Relaxed structures from a DFT study of the etch step *GaF + HF(g) → *GaF-F + H (on 1 As) (HF splitting its H-F bond; once the site has reacted with 1 HF) on bare In0.5Ga0.5As(110)

They can include metastable forms, forms that only their symmetry keeps from distorting, and reference structures, such as a clean host or a free molecule. Many lattices were held, and may come from another functional. Learned potentials proposed many of the starting structures, and made any amorphous part.

A slab (30 As, 1 F, 15 Ga, 1 H and 15 In atoms), relaxed in r2SCAN+rVV10 with the first 24 atoms held:
62
Lattice="10.1604 0 0 -0.0606 14.3474 0 0 0 22.5" pbc="T T F"
As 9.29 2.441 6
As 2.495 7.223 6.001
As 5.863 12.005 6.002
As 2.868 0.101 6.187
As 6.235 4.884 6.186
As 9.6 9.665 6.185
In 0.324 0.246 6.726
In 3.692 5.027 6.726
In 7.057 9.808 6.729
Ga 7.025 2.679 6.833
Ga 0.23 7.46 6.834
Ga 3.598 12.243 6.835
As 5.894 1.146 8.337
In 0.028 3.471 8.277
As 9.26 5.927 8.338
In 3.393 8.253 8.278
As 2.467 10.711 8.339
In 6.761 13.036 8.279
Ga 3.418 1.101 8.382
Ga 6.785 5.884 8.382
Ga -0.008 10.668 8.379
As 2.648 3.445 8.492
As 6.013 8.226 8.495
As 9.381 13.01 8.493
As 5.931 4.767 10.435
As 9.292 9.532 10.433
In 6.848 2.311 10.488
As 9.475 2.282 10.54
Ga 3.449 4.666 10.504
As 2.682 7.044 10.541
In 0.053 7.065 10.503
Ga 6.817 9.457 10.487
As 6.042 11.818 10.52
In 3.416 11.896 10.473
Ga 0.013 14.268 10.492
As 2.497 14.345 10.45
Ga 6.837 13.146 12.448
As 2.532 3.519 12.501
As 5.907 8.244 12.46
As 9.294 13.113 12.517
As 6.098 1.084 12.64
Ga 0.058 3.434 12.634
Ga 3.436 8.203 12.614
As 2.609 10.555 12.594
In 3.485 1.07 12.699
As 9.42 5.788 12.65
In -0.018 10.632 12.678
In 6.78 5.739 12.757
Ga 0.368 7.334 14.15
Ga 3.45 12.192 14.137
In 0.28 0.326 14.311
In 3.697 4.987 14.308
In 7.149 9.572 14.275
As 5.888 11.909 14.411
Ga 7.043 2.349 14.572
As 9.49 2.653 14.825
As 2.7 7.36 14.805
As 6.142 4.621 15.043
As 9.597 9.426 15.014
As 2.704 14.262 15.021
H 6.304 12.786 15.567
F 6.577 1.181 15.872

A slab (30 As, 1 F, 15 Ga, 1 H and 15 In atoms), relaxed in r2SCAN+rVV10 with the first 24 atoms held:
62
Lattice="10.1604 0 0 -0.0606 14.3474 0 0 0 25" pbc="T T F"
As 9.29 2.441 6
As 2.495 7.223 6.001
As 5.863 12.005 6.002
As 2.868 0.101 6.187
As 6.235 4.884 6.186
As 9.6 9.665 6.185
In 0.324 0.246 6.726
In 3.692 5.027 6.726
In 7.057 9.808 6.729
Ga 7.025 2.679 6.833
Ga 0.23 7.46 6.834
Ga 3.598 12.243 6.835
As 5.894 1.146 8.337
In 0.028 3.471 8.277
As 9.26 5.927 8.338
In 3.393 8.253 8.278
As 2.467 10.711 8.339
In 6.761 13.036 8.279
Ga 3.418 1.101 8.382
Ga 6.785 5.884 8.382
Ga -0.008 10.668 8.379
As 2.648 3.445 8.492
As 6.013 8.226 8.495
As 9.381 13.01 8.493
As 5.932 4.762 10.435
As 9.296 9.541 10.429
As 2.495 14.323 10.439
In 6.834 2.304 10.499
As 9.464 2.257 10.515
Ga 3.451 4.682 10.493
As 2.677 7.048 10.537
In 0.051 7.083 10.491
Ga 6.809 9.472 10.493
As 6.055 11.841 10.548
In 3.427 11.866 10.493
Ga 0.018 14.243 10.489
Ga 0.122 3.5 12.49
As 2.573 3.513 12.508
As 5.91 8.276 12.471
As 9.259 13.063 12.472
As 6.075 1.03 12.625
As 9.419 5.797 12.644
Ga 3.445 8.24 12.59
Ga 6.774 13.029 12.626
In 3.465 1.034 12.689
In 6.78 5.794 12.722
In 0.022 10.607 12.689
As 2.657 10.589 12.651
Ga 0.336 7.392 14.127
In 7.024 9.8 14.237
Ga 3.757 12.13 14.182
In 0.428 0.047 14.284
In 3.672 5.063 14.292
As 9.295 2.331 14.429
Ga 6.741 2.397 14.561
As 2.669 7.406 14.79
As 6.088 12.148 14.833
As 6.125 4.707 15.029
As 9.498 9.429 14.966
As 2.812 14.207 15.029
H 9.891 3.097 15.589
F 6.426 1.36 15.986

A slab (30 As, 2 F, 15 Ga, 2 H and 15 In atoms), relaxed in r2SCAN+rVV10 with the first 24 atoms held:
64
Lattice="10.1604 0 0 -0.0606 14.3474 0 0 0 25" pbc="T T F"
As 9.29 2.441 6
As 2.495 7.223 6.001
As 5.863 12.005 6.002
As 2.868 0.101 6.187
As 6.235 4.884 6.186
As 9.6 9.665 6.185
In 0.324 0.246 6.726
In 3.692 5.027 6.726
In 7.057 9.808 6.729
Ga 7.025 2.679 6.833
Ga 0.23 7.46 6.834
Ga 3.598 12.243 6.835
As 5.894 1.146 8.337
In 0.028 3.471 8.277
As 9.26 5.927 8.338
In 3.393 8.253 8.278
As 2.467 10.711 8.339
In 6.761 13.036 8.279
Ga 3.418 1.101 8.382
Ga 6.785 5.884 8.382
Ga -0.008 10.668 8.379
As 2.648 3.445 8.492
As 6.013 8.226 8.495
As 9.381 13.01 8.493
As 5.916 4.757 10.416
As 9.295 9.538 10.427
As 2.495 14.317 10.441
In 6.836 2.308 10.492
As 9.467 2.261 10.53
Ga 3.429 4.667 10.515
As 2.697 7.043 10.542
In 0.078 7.084 10.482
Ga 6.804 9.494 10.483
In 3.424 11.857 10.495
As 6.051 11.862 10.546
Ga 0.02 14.248 10.486
Ga 0.112 3.494 12.522
As 5.905 8.323 12.455
As 9.257 13.061 12.465
As 6.058 1.048 12.627
As 2.576 3.52 12.552
As 9.448 5.806 12.629
In 6.818 5.875 12.62
Ga 3.442 8.187 12.632
As 2.661 10.549 12.643
Ga 6.775 13.041 12.629
In 3.439 1.037 12.698
In 0.031 10.602 12.68
Ga 0.361 7.374 14.146
In 7.058 9.805 14.235
Ga 3.737 12.105 14.163
In 0.414 0.028 14.291
As 9.237 2.297 14.485
Ga 6.688 2.568 14.451
In 3.707 4.939 14.454
As 2.683 7.339 14.831
As 6.073 12.145 14.819
As 6.253 4.887 14.94
As 9.524 9.429 14.966
As 2.799 14.172 15.026
H 9.821 3.078 15.642
F 5.674 1.833 15.866
H 4.463 2.543 15.996
F 3.614 3.077 15.997

A slab (30 As, 2 F, 15 Ga, 2 H and 15 In atoms), relaxed in r2SCAN+rVV10 with the first 24 atoms held:
64
Lattice="10.1604 0 0 -0.0606 14.3474 0 0 0 25" pbc="T T F"
As 9.29 2.441 6
As 2.495 7.223 6.001
As 5.863 12.005 6.002
As 2.868 0.101 6.187
As 6.235 4.884 6.186
As 9.6 9.665 6.185
In 0.324 0.246 6.726
In 3.692 5.027 6.726
In 7.057 9.808 6.729
Ga 7.025 2.679 6.833
Ga 0.23 7.46 6.834
Ga 3.598 12.243 6.835
As 5.894 1.146 8.337
In 0.028 3.471 8.277
As 9.26 5.927 8.338
In 3.393 8.253 8.278
As 2.467 10.711 8.339
In 6.761 13.036 8.279
Ga 3.418 1.101 8.382
Ga 6.785 5.884 8.382
Ga -0.008 10.668 8.379
As 2.648 3.445 8.492
As 6.013 8.226 8.495
As 9.381 13.01 8.493
As 5.92 4.758 10.415
As 9.294 9.534 10.424
As 2.497 14.312 10.439
In 6.841 2.308 10.49
As 9.471 2.261 10.529
Ga 3.434 4.671 10.513
As 2.697 7.045 10.544
In 0.079 7.08 10.483
Ga 6.803 9.495 10.484
In 3.424 11.851 10.5
As 6.05 11.862 10.547
Ga 0.02 14.247 10.486
Ga 0.116 3.491 12.522
As 2.579 3.522 12.548
As 5.905 8.321 12.457
As 9.251 13.06 12.463
As 6.06 1.054 12.627
As 9.451 5.805 12.633
In 6.82 5.873 12.618
Ga 3.441 8.193 12.635
As 2.654 10.552 12.65
Ga 6.77 13.044 12.631
In 3.442 1.04 12.689
In 0.023 10.601 12.676
Ga 0.364 7.376 14.149
In 7.057 9.803 14.239
Ga 3.732 12.111 14.169
In 0.415 0.027 14.285
As 9.241 2.295 14.483
Ga 6.689 2.574 14.455
In 3.705 4.937 14.457
As 2.685 7.341 14.833
As 6.07 12.144 14.82
As 6.252 4.889 14.941
As 9.526 9.43 14.967
As 2.799 14.184 15.021
H 9.841 3.072 15.636
F 5.662 1.843 15.867
H 4.46 2.548 16.006
F 3.61 3.085 16.015

A slab (30 As, 2 F, 15 Ga, 2 H and 15 In atoms), relaxed in r2SCAN+rVV10 with the first 24 atoms held:
64
Lattice="10.1604 0 0 -0.0606 14.3474 0 0 0 25" pbc="T T F"
As 9.29 2.441 6
As 2.495 7.223 6.001
As 5.863 12.005 6.002
As 2.868 0.101 6.187
As 6.235 4.884 6.186
As 9.6 9.665 6.185
In 0.324 0.246 6.726
In 3.692 5.027 6.726
In 7.057 9.808 6.729
Ga 7.025 2.679 6.833
Ga 0.23 7.46 6.834
Ga 3.598 12.243 6.835
As 5.894 1.146 8.337
In 0.028 3.471 8.277
As 9.26 5.927 8.338
In 3.393 8.253 8.278
As 2.467 10.711 8.339
In 6.761 13.036 8.279
Ga 3.418 1.101 8.382
Ga 6.785 5.884 8.382
Ga -0.008 10.668 8.379
As 2.648 3.445 8.492
As 6.013 8.226 8.495
As 9.381 13.01 8.493
As 5.933 4.755 10.42
As 9.293 9.559 10.445
As 2.477 14.324 10.424
In 6.829 2.294 10.528
Ga 3.456 4.691 10.467
As 2.674 7.035 10.513
In 0.049 7.09 10.491
Ga 6.802 9.469 10.499
In 3.433 11.884 10.467
Ga -0.001 14.27 10.481
As 9.465 2.28 10.553
As 6.052 11.847 10.556
As 2.609 3.57 12.467
As 5.914 8.247 12.465
As 9.237 13.085 12.484
In 3.503 1.113 12.612
Ga 0.171 3.469 12.566
As 9.443 5.78 12.623
Ga 3.445 8.15 12.587
As 2.639 10.491 12.554
Ga 6.748 13.048 12.636
As 6.103 1.063 12.707
In 6.812 5.763 12.696
In 0.005 10.62 12.723
Ga 0.331 7.365 14.128
Ga 3.846 11.844 14.108
In 7.046 9.744 14.241
In 0.109 0.306 14.281
In 3.713 5.008 14.359
As 2.529 13.846 14.583
Ga 5.977 2.435 14.804
As 9.572 2.7 14.812
As 2.655 7.371 14.795
As 6.091 12.101 14.854
As 9.51 9.41 14.987
F 4.122 2.342 15.088
As 6.199 4.824 15.057
H 0.798 3.005 15.382
H 3.263 0.22 15.719
F 6.664 1.347 16.039

A slab (30 As, 2 F, 15 Ga, 2 H and 15 In atoms), relaxed in r2SCAN+rVV10 with the first 24 atoms held:
64
Lattice="10.1604 0 0 -0.0606 14.3474 0 0 0 25" pbc="T T F"
As 9.29 2.441 6
As 2.495 7.223 6.001
As 5.863 12.005 6.002
As 2.868 0.101 6.187
As 6.235 4.884 6.186
As 9.6 9.665 6.185
In 0.324 0.246 6.726
In 3.692 5.027 6.726
In 7.057 9.808 6.729
Ga 7.025 2.679 6.833
Ga 0.23 7.46 6.834
Ga 3.598 12.243 6.835
As 5.894 1.146 8.337
In 0.028 3.471 8.277
As 9.26 5.927 8.338
In 3.393 8.253 8.278
As 2.467 10.711 8.339
In 6.761 13.036 8.279
Ga 3.418 1.101 8.382
Ga 6.785 5.884 8.382
Ga -0.008 10.668 8.379
As 2.648 3.445 8.492
As 6.013 8.226 8.495
As 9.381 13.01 8.493
As 5.93 4.747 10.408
As 9.276 9.529 10.423
As 2.483 14.329 10.443
In 6.835 2.293 10.53
As 9.467 2.272 10.535
Ga 3.452 4.675 10.481
As 2.695 7.04 10.532
In 0.072 7.075 10.487
Ga 6.797 9.485 10.486
In 3.413 11.883 10.48
As 6.041 11.863 10.55
Ga 0.006 14.26 10.489
As 5.899 8.226 12.431
As 2.606 3.542 12.47
As 9.292 13.11 12.519
Ga 6.824 13.165 12.53
Ga 0.161 3.445 12.56
As 9.466 5.778 12.619
Ga 3.427 8.134 12.646
As 2.595 10.488 12.566
In 3.46 1.055 12.692
As 6.071 1.123 12.736
In 6.836 5.743 12.668
In -0.032 10.619 12.667
Ga 0.373 7.321 14.147
Ga 3.431 12.094 14.122
In 0.41 0.247 14.29
In 7.151 9.522 14.255
In 3.748 4.9 14.405
As 5.873 11.843 14.423
As 9.359 2.496 14.614
As 2.68 7.3 14.842
Ga 6.007 2.506 14.852
As 9.592 9.408 15.005
As 2.783 14.176 15.036
As 6.266 4.899 15.056
F 4.103 2.662 15.168
H 0.308 3.093 15.477
H 6.252 12.678 15.623
F 6.452 1.313 16.098

A slab (30 As, 2 F, 15 Ga, 2 H and 15 In atoms), relaxed in r2SCAN+rVV10 with the first 24 atoms held:
64
Lattice="10.1604 0 0 -0.0606 14.3474 0 0 0 25" pbc="T T F"
As 9.29 2.441 6
As 2.495 7.223 6.001
As 5.863 12.005 6.002
As 2.868 0.101 6.187
As 6.235 4.884 6.186
As 9.6 9.665 6.185
In 0.324 0.246 6.726
In 3.692 5.027 6.726
In 7.057 9.808 6.729
Ga 7.025 2.679 6.833
Ga 0.23 7.46 6.834
Ga 3.598 12.243 6.835
As 5.894 1.146 8.337
In 0.028 3.471 8.277
As 9.26 5.927 8.338
In 3.393 8.253 8.278
As 2.467 10.711 8.339
In 6.761 13.036 8.279
Ga 3.418 1.101 8.382
Ga 6.785 5.884 8.382
Ga -0.008 10.668 8.379
As 2.648 3.445 8.492
As 6.013 8.226 8.495
As 9.381 13.01 8.493
As 5.935 4.69 10.39
As 9.286 9.545 10.43
As 9.418 2.246 10.493
Ga 3.458 4.693 10.48
As 2.674 7.05 10.539
In 0.048 7.093 10.488
Ga 6.794 9.503 10.479
In 3.434 11.884 10.478
Ga 0.038 14.253 10.494
As 2.517 14.346 10.46
In 6.768 2.177 10.594
As 6.055 11.868 10.557
As 2.566 3.439 12.445
Ga 0.107 3.476 12.437
In 6.834 5.867 12.541
As 5.901 8.311 12.466
As 9.216 13.074 12.455
Ga 3.435 8.26 12.573
As 2.648 10.601 12.636
Ga 6.707 13.16 12.618
In 3.634 0.991 12.706
As 9.452 5.798 12.657
In 0.011 10.634 12.675
As 6.219 1.173 12.903
In 3.397 5.085 14.23
Ga 0.305 7.427 14.156
In 7.026 9.848 14.224
Ga 3.762 12.121 14.181
In 0.401 14.334 14.24
As 9.543 2.381 14.538
As 5.943 4.648 14.727
As 2.649 7.461 14.809
As 6.082 12.17 14.824
As 9.488 9.465 14.969
As 2.822 14.188 15.025
H 0.336 3.061 15.5
Ga 7.409 2.887 15.675
H 6.231 5.767 15.705
F 6.541 1.433 16.183
F 8.031 3.801 17.077

A slab (30 As, 2 F, 15 Ga, 2 H and 15 In atoms), relaxed in r2SCAN+rVV10 with the first 24 atoms held:
64
Lattice="10.1604 0 0 -0.0606 14.3474 0 0 0 25" pbc="T T F"
As 9.29 2.441 6
As 2.495 7.223 6.001
As 5.863 12.005 6.002
As 2.868 0.101 6.187
As 6.235 4.884 6.186
As 9.6 9.665 6.185
In 0.324 0.246 6.726
In 3.692 5.027 6.726
In 7.057 9.808 6.729
Ga 7.025 2.679 6.833
Ga 0.23 7.46 6.834
Ga 3.598 12.243 6.835
As 5.894 1.146 8.337
In 0.028 3.471 8.277
As 9.26 5.927 8.338
In 3.393 8.253 8.278
As 2.467 10.711 8.339
In 6.761 13.036 8.279
Ga 3.418 1.101 8.382
Ga 6.785 5.884 8.382
Ga -0.008 10.668 8.379
As 2.648 3.445 8.492
As 6.013 8.226 8.495
As 9.381 13.01 8.493
As 5.924 4.773 10.435
As 9.3 9.545 10.434
As 2.488 14.302 10.418
In 6.829 2.317 10.492
As 9.46 2.261 10.517
Ga 3.443 4.698 10.489
In 0.052 7.083 10.496
As 2.678 7.065 10.547
Ga 6.81 9.466 10.497
In 3.433 11.848 10.498
As 6.059 11.837 10.547
Ga 0.012 14.248 10.485
Ga 0.121 3.513 12.485
As 2.57 3.529 12.484
As 5.906 8.277 12.478
As 9.258 13.069 12.471
As 6.073 1.043 12.617
In 3.461 1.057 12.625
As 9.407 5.803 12.646
Ga 3.441 8.222 12.63
Ga 6.77 13.044 12.617
In 6.766 5.792 12.731
In 0.025 10.614 12.694
As 2.662 10.593 12.675
Ga 0.338 7.379 14.142
In 7.039 9.803 14.232
Ga 3.788 12.143 14.178
In 0.407 0.082 14.269
As 9.28 2.35 14.439
In 3.636 4.953 14.395
Ga 6.727 2.41 14.562
As 2.665 7.353 14.815
As 6.109 12.162 14.834
As 6.135 4.715 15.031
As 9.507 9.431 14.97
As 2.8 14.235 14.975
H 9.885 3.098 15.606
H 3.105 2.144 15.816
F 6.291 1.37 15.957
F 2.864 3.05 15.975

A slab (30 As, 2 F, 15 Ga, 2 H and 15 In atoms), relaxed in r2SCAN+rVV10 with the first 24 atoms held:
64
Lattice="10.1604 0 0 -0.0606 14.3474 0 0 0 25" pbc="T T F"
As 9.29 2.441 6
As 2.495 7.223 6.001
As 5.863 12.005 6.002
As 2.868 0.101 6.187
As 6.235 4.884 6.186
As 9.6 9.665 6.185
In 0.324 0.246 6.726
In 3.692 5.027 6.726
In 7.057 9.808 6.729
Ga 7.025 2.679 6.833
Ga 0.23 7.46 6.834
Ga 3.598 12.243 6.835
As 5.894 1.146 8.337
In 0.028 3.471 8.277
As 9.26 5.927 8.338
In 3.393 8.253 8.278
As 2.467 10.711 8.339
In 6.761 13.036 8.279
Ga 3.418 1.101 8.382
Ga 6.785 5.884 8.382
Ga -0.008 10.668 8.379
As 2.648 3.445 8.492
As 6.013 8.226 8.495
As 9.381 13.01 8.493
As 5.932 4.757 10.422
As 9.296 9.558 10.445
As 2.48 14.333 10.433
In 6.83 2.297 10.523
Ga 3.456 4.687 10.469
As 2.671 7.032 10.51
In 0.046 7.088 10.493
Ga 6.807 9.464 10.497
In 3.43 11.892 10.465
Ga 0.002 14.268 10.482
As 9.465 2.278 10.551
As 6.05 11.841 10.553
As 2.605 3.571 12.472
As 5.911 8.249 12.464
As 2.637 10.492 12.549
As 9.235 13.081 12.483
In 3.506 1.117 12.635
Ga 0.167 3.463 12.566
As 9.439 5.777 12.626
Ga 3.441 8.153 12.576
Ga 6.747 13.041 12.63
As 6.106 1.056 12.694
In 6.807 5.767 12.704
In 0.005 10.619 12.724
Ga 0.329 7.366 14.125
Ga 3.841 11.84 14.111
In 7.042 9.748 14.239
In 0.102 0.297 14.285
In 3.708 5.017 14.358
As 2.521 13.839 14.591
Ga 5.993 2.423 14.79
As 9.572 2.694 14.811
As 2.654 7.382 14.788
As 6.087 12.103 14.853
As 9.505 9.41 14.986
F 4.141 2.298 15.074
As 6.191 4.814 15.061
H 0.8 2.998 15.378
H 3.246 0.205 15.737
F 6.706 1.334 16.011

A slab (30 As, 2 F, 15 Ga, 2 H and 15 In atoms), relaxed in r2SCAN+rVV10 with the first 24 atoms held:
64
Lattice="10.1604 0 0 -0.0606 14.3474 0 0 0 25" pbc="T T F"
As 9.29 2.441 6
As 2.495 7.223 6.001
As 5.863 12.005 6.002
As 2.868 0.101 6.187
As 6.235 4.884 6.186
As 9.6 9.665 6.185
In 0.324 0.246 6.726
In 3.692 5.027 6.726
In 7.057 9.808 6.729
Ga 7.025 2.679 6.833
Ga 0.23 7.46 6.834
Ga 3.598 12.243 6.835
As 5.894 1.146 8.337
In 0.028 3.471 8.277
As 9.26 5.927 8.338
In 3.393 8.253 8.278
As 2.467 10.711 8.339
In 6.761 13.036 8.279
Ga 3.418 1.101 8.382
Ga 6.785 5.884 8.382
Ga -0.008 10.668 8.379
As 2.648 3.445 8.492
As 6.013 8.226 8.495
As 9.381 13.01 8.493
As 5.946 4.764 10.442
As 9.287 9.565 10.43
As 2.492 14.323 10.447
In 6.83 2.295 10.508
As 9.463 2.253 10.504
Ga 3.47 4.686 10.479
As 2.677 7.045 10.536
In 0.05 7.12 10.469
Ga 6.802 9.461 10.498
As 6.044 11.83 10.543
In 3.419 11.866 10.494
Ga 0.016 14.232 10.507
Ga 0.172 3.58 12.395
As 2.606 3.511 12.482
As 5.906 8.264 12.49
As 9.249 13.08 12.494
As 6.037 0.997 12.622
As 9.424 5.844 12.62
Ga 3.44 8.233 12.595
As 2.634 10.575 12.638
Ga 6.773 13.006 12.616
In 3.408 1.001 12.734
In 6.787 5.781 12.746
In 0.004 10.622 12.697
Ga 0.342 7.403 14.136
Ga 3.693 12.126 14.179
As 9.389 2.433 14.31
In 3.677 5.041 14.293
In 7.014 9.806 14.252
Ga 6.896 2.381 14.444
In 0.256 0.01 14.463
As 2.678 7.39 14.8
As 6.031 12.144 14.816
As 6.129 4.62 15.047
As 9.496 9.439 14.978
As 2.72 14.176 15.052
H 9.847 3.22 15.517
F 6.962 1.173 15.916
H 7.983 0.319 16.022
F 8.741 14.045 16.08
